First-principles data

When Ca2Pt4Ge3As [P-4m2] is calculated with DFT-r2SCAN, the nearest-neighbour Pt–Ge distance is 2.45 Å, the nearest-neighbour Pt–As distance is 2.52 Å and the nearest-neighbour Ca–Ge distance is 3.28 Å.